With RPBE on r2SCAN geometries, we obtain for vanadium diffusion by exchange with a vacancy in Ta2AlC (P6_3/mmc, no. 194) (substitutional on the Al site, paired with V_Al) (remark: not checked against measurements; activation energies built on it missed their lab check) an in-plane migration barrier, (001) plane of 1.08 eV and an E_saddle,max (solute hops) − E_min (solute–vacancy pair) of 1.08 eV.
Calculations on Bi diffusion by exchange with a vacancy in TiN (Fm-3m, no. 225) (substitutional on the Ti site, paired with V_Ti) with DFT (r2SCAN) (remark: not checked against measurements; activation energies built on it missed their lab check) yield an activation energy for migration in three dimensions of 3.60 eV and an E_saddle,max (solute hops) − E_min (solute–vacancy pair) of 2.28 eV.
Calculations on Zn diffusion by exchange with a vacancy in ZrSi2 (Cmcm, no. 63) (on Si's site, paired with a Si vacancy, axes c < a < b) with DFT (r2SCAN) (remark: not checked against measurements; activation energies built on it missed their lab check) yield a migration energy along [001] of 1.29 eV, an upper bound on the migration barrier within the (010) plane of 1.38 eV, an upper limit on the migration energy for diffusion in all three dimensions of 1.80 eV and an E_saddle,max (solute hops) − E_min (solute–vacancy pair) of 1.27 eV.
With RPBE, we obtain for the Ti adatom on Si-terminated C54 TiSi2(011) (top atoms shifted to the lowest form found in the cut's own cell, with a the shortest axis and c the longest) (remark: the same calculation in r2SCAN missed its lab check on pure metals' adatoms; its lowest form is Si vacancy plus Si adatom plus Ti adatom; a lower path may exist; a lower form of the defect may exist; uses lower magnetic states in which it wasn't relaxed; this form of the face wouldn't be stable in equilibrium) a migration barrier along [-100] of 1.37 eV, a total activation energy of diffusion (E_form + E_mig) in the [-100] direction, stoichiometric crystal at 300 °C of 1.67 eV, an energy difference ΔE (saddle point minus unreconstructed defect) for the [-100] migration path of 1.13 eV, a migration barrier across [-100] of 1.37 eV, an Arrhenius activation energy for diffusion (formation + migration) at right angles to [-100], stoichiometric material at 300 °C of 1.67 eV and a transition-state energy above the lowest-lying metastable state on the migration path across [-100] of 1.13 eV.
Calculations on Re diffusion by exchange with a vacancy in Mo3Al (Pm-3n, no. 223) (substitutional on the Mo site, paired with V_Mo) with RPBE on r2SCAN geometries (remark: not checked against measurements; an upper bound; activation energies built on it missed their lab check) yield a migration energy along [100] of 3.29 eV, an upper limit on the migration energy for diffusion in all three dimensions of 3.57 eV and an E_saddle,max (solute hops) − E_min (solute–vacancy pair) of 2.13 eV.
With PBEsol on r2SCAN geometries, we obtain for Zn diffusion by exchange with a vacancy in Ni2Si (Pnma, no. 62) (Ni-site species + V_Ni pair, cell setting with b < a < c) (remark: not checked against measurements; activation energies built on it missed their lab check) a migration energy along [010] of 1.30 eV, an upper limit on the migration energy for diffusion in all three dimensions of 1.50 eV and an E_saddle,max (solute hops) − E_min (solute–vacancy pair) of 1.22 eV.
With optB86b-vdW on r2SCAN geometries, we obtain for migration of the Pt interstitial in Ta4N5 (I4/m, no. 87) (remark: not checked against measurements) a migration energy along [001] of 4.43 eV, an upper limit on the migration energy for diffusion in all three dimensions of 4.45 eV and a highest saddle-point energy along the Pt diffusion path relative to bulk Pt of 8.85 eV.
With RPBE, we obtain for diffusion of the interstitial O along the coincidence interface of NiAl(110) with N-terminated wurtzite AlN(000-1) (matched at 8:11 surface cells, rotated by 12.4°, AlN strained by 3.7% and -2.7%) (remark: the same calculation in r2SCAN missed its lab check; an idealized interface; some host atoms leave their sites in the lowest form) a migration barrier along [001] of 2.01 eV, a migration barrier along [1-10] of 1.24 eV, a lowest-direction migration energy relative to bulk of 1.15 eV and a migration barrier in the easiest direction minus the bulk's, plus the segregation energy of -1.64 eV.
With PBEsol on r2SCAN geometries, we obtain for W diffusion by exchange with a vacancy in IrAl (Pm-3m, no. 221) (substitutional on the Ir site, paired with V_Ir) (remark: not checked against measurements; a structure wasn't relaxed in its final electronic state; an upper bound; activation energies built on it missed their lab check) an activation energy for migration in three dimensions of 4.80 eV and an E_saddle,max (solute hops) − E_min (solute–vacancy pair) of 4.30 eV.
With hybrid DFT (HSE06), we obtain for the C–vacancy pair moving on the O sublattice in alpha-quartz GeO2 (path: the lowest for long-range travel, charge 0) (remark: not checked against measurements) an activation barrier for hopping of 2.72 eV.
With DFT (r2SCAN), we obtain for migration of the Zn interstitial in Ta5N6 (P6_3/mcm, no. 193) (remark: not checked against measurements; the ideal crystal is unstable in this method; a lower path may be missing; may be a little too low, as the path may rely on the cell's periodic images) an in-plane migration barrier, (001) plane of 3.78 eV, an upper limit on the migration energy for diffusion in all three dimensions of 8.22 eV and a highest saddle-point energy along the Zn diffusion path relative to bulk Zn of 6.22 eV.
Calculations on diffusion of the pair of substitutional Si and a vacancy on Ta sites along the (10-12) twin boundary in WC-type TaN with DFT (PBEsol) (remark: not checked against measurements) yield a migration barrier along [1-210] of 3.26 eV and a migration barrier along [10-1-1] of 3.99 eV.
Calculations on Ga migration by the vacancy mechanism in Re (P63/mmc) (on Re's site, paired with a vacancy of Re) with DFT (r2SCAN) (remark: not checked against measurements) yield an activation energy for migration in three dimensions of 1.80 eV, an E_saddle,max (solute hops) − E_min (solute–vacancy pair) of 1.09 eV and a binding energy of the solute–vacancy pair (positive values mean binding) of 0.27 eV.
Calculations on Cr migration by the vacancy mechanism in Nb4N3 (I4/mmm) (on Nb's site, paired with a vacancy of Nb) with optB86b-vdW on r2SCAN geometries (remark: not checked against measurements; activation energies built on it missed their lab check) yield an in-plane migration barrier, (001) plane of 3.09 eV, an upper limit on the migration energy for diffusion in all three dimensions of 3.95 eV and an E_saddle,max (solute hops) − E_min (solute–vacancy pair) of 1.90 eV.
Calculations on diffusion of the interstitial H along the (103)[010] symmetric tilt grain boundary in C11b MoSi2 with DFT (r2SCAN) (remark: not checked against measurements) yield a migration barrier along [010] of 0.33 eV, a migration barrier along [-301] of 0.74 eV, a lowest-direction migration energy relative to bulk of -0.03 eV and a migration barrier in the easiest direction minus the bulk's, plus the segregation energy of 0.02 eV.
Calculations on diffusion of the pair of substitutional B and a vacancy on Si sites along the (103)[010] symmetric tilt grain boundary in C11b WSi2 with DFT (PBEsol) (remark: not checked against measurements) yield a migration barrier along [010] of 1.44 eV, a migration barrier along [-301] of 2.09 eV, a lowest-direction migration energy relative to bulk of 0.75 eV and a migration barrier in the easiest direction minus the bulk's, plus the segregation energy of -0.89 eV.